crystal, case, theory, surface energy [J/m2]
Ti2GaC MAX phase, (10-11) slab, GGA-PBEsol, 2.33